DFT results

[LDA] rock salt MgSe (Fm-3m, #225), +1.2% uniaxial strain along [001]: cell volume per atom = 20 A^3/atom
[rVV10] Mg4Cu3Ga (P4/mmm) (remark: doubtful: it includes the strain energy of another functional's geometry): formation energy = -0.1 eV/atom
[PET-OMat-S+D3(BJ) (machine-learned potential)] MgHgS2 (Pmc21, #26): B0 = 58 GPa
[EAM (force field)] ZrPd3Au2 (Cmmm, #65): frequency of the lowest Γ-point optical mode (negative values denote imaginary frequencies) = 77.81 cm⁻¹
[PBEsol] GaAlN2 (R-3m, #166), +0.75% uniaxial strain along [0001]: strain energy = 0.772 meV/atom, uniaxial stress (tension positive) = 4.262 GPa
[PET-OMAD-S+D3(BJ) (machine-learned potential)] HfSe2 (R-3m, #166), at 2 GPa: cell volume per atom = 22 A^3/atom
[HSE06] Cr3Si-type Mo3Si, on the lattice of Ti3Si: frequency of the lowest Γ-point optical mode (negative values denote imaginary frequencies) = 131.4 cm⁻¹
[PET-OMat-S (machine-learned potential)] Al4P3Sb (I-42m): formation energy = -0.5 eV/atom